Within DFT-HSE06, K2SiS3 in C2/m is found to have a calculated smallest direct band-gap energy E_g,dir of 3.88 eV.
AgF5 in P21/c was studied in DFT-PBE, where its cell volume per atom equals 17.1 Å3/atom.
Within DFT-r2SCAN, Ti2VAu in Fm-3m is found to have a calculated density of 8.83 g/cm³, an E_hull (compound itself excluded from the hull) of 127 meV/atom, an energy of cohesion of 4.55 eV atom⁻¹ and an electronic DOS g(E_F) of 1.26 per eV per atom.
Within rev-vdW-DF2, BiSbSi2Se6 in R3 is found to have a heat of formation of -0.36 eV atom⁻¹.